rev-vdW-DF2 predicts that a stack of two oppositely oriented PtS2 monolayers halfway between the AbC AcB and AbC BaC arrangements (P = 2 GPa along the layer normal, ABC notation starting at the bottom, uppercase for anion sites) (remark: not checked against measurements; sensitive to the choice of valence shells) has an energy (enthalpy) with respect to AbC AcB stacking of 42.78 meV per unit cell and a vertical distance between the nearest atomic planes of adjacent layers of 2.696 Å.

r2SCAN+rVV10 gives an antiparallel HfSe2 homobilayer with the stacking sequence AbC CbA (P = 1 GPa along the layer normal, ABC notation starting at the bottom, uppercase for anion sites) (remark: not checked against measurements) an energy (enthalpy) with respect to AbC AcB stacking of 106.47 meV per unit cell and a vertical distance between the nearest atomic planes of adjacent layers of 3.554 Å.

rev-vdW-DF2 predicts that a stack of two oppositely oriented PtSe2 monolayers halfway between the AbC AcB and AbC BaC arrangements (P = 4 GPa along the layer normal, ABC notation starting at the bottom, uppercase for anion sites) (remark: not checked against measurements; sensitive to the choice of valence shells) has an energy (enthalpy) with respect to AbC AcB stacking of 67.78 meV per unit cell and a vertical distance between the nearest atomic planes of adjacent layers of 2.580 Å.

r2SCAN+rVV10 gives a stack of two oppositely oriented SnS2 monolayers halfway between the AbC AcB and AbC BaC arrangements (P = 1 GPa along the layer normal, ABC notation starting at the bottom, uppercase for anion sites) (remark: not checked against measurements) an energy (enthalpy) with respect to AbC AcB stacking of 25.48 meV per unit cell and a vertical distance between the nearest atomic planes of adjacent layers of 3.028 Å.

r2SCAN+rVV10 gives an antiparallel bilayer of HfS2 with its upper layer shifted 5/12 of the cell's long diagonal from AbC CbA stacking (under a vertical pressure of 8 GPa, sites lettered from the bottom, anions in capitals, AbC AcB is at 1/3) (remark: not checked against measurements) an energy (enthalpy) with respect to AbC AcB stacking of 30.02 meV per unit cell, a vertical distance between the nearest atomic planes of adjacent layers of 2.583 Å and a potential step (top vacuum minus bottom vacuum) of 6.6 mV.

HSE06-D3(BJ) on r2SCAN+rVV10 geometries gives an antiparallel bilayer of SnSe2 in AbC CbA stacking (under a vertical pressure of 8 GPa, sites lettered from the bottom, anions in capitals) (remark: not checked against measurements; sensitive to the layer spacing, which this method didn't relax) an energy (enthalpy) with respect to AbC AcB stacking of 672.87 meV per unit cell.

HSE06-D3(BJ) on r2SCAN+rVV10 geometries gives an antiparallel ZrSe2 homobilayer with the stacking sequence AbC CbA (P = 2 GPa along the layer normal, ABC notation starting at the bottom, uppercase for anion sites) (remark: not checked against measurements; sensitive to the layer spacing, which this method didn't relax) an energy (enthalpy) with respect to AbC AcB stacking of 190.40 meV per unit cell.